Rb₄Si₂GeCS₂ in Cm, monoclinic, uniaxially strained by +1.6% along [100] by PBEsol+D3(BJ) → electron band mass 0.62 m0
ordered Ga₀.₇₅Al₀.₂₅As in P3m1, trigonal, at a pressure of 4 GPa by DFT (PBE) → electron band mass 0.06 m0
Mg₂SO₄ in P2/c, monoclinic by revPBE → electron band mass 0.47 m0
Ge₂Sc₂S₂Te₃ in Cm, monoclinic by DFT (PBE) → electron band mass 0.59 m0